{"compound": "Na2InAlSe3S", "space_group": "P1", "method": "HSE06", "remark": "doubtful: it includes the strain energy of another functional's geometry", "enthalpy of mixing ΔH_mix from the I-4 end members Na2InAlSe4 and Na2InAlS4 [meV per atom]": 1.343}
{"compound": "ordered NaIn0.5Al0.5Se0.5S1.5", "space_group": "No. 1", "method": "HSE06", "remark": "doubtful: it includes the strain energy of another functional's geometry", "enthalpy of mixing ΔH_mix from the I-4 end members Na2InAlSe4 and Na2InAlS4 [meV per atom]": 1.496}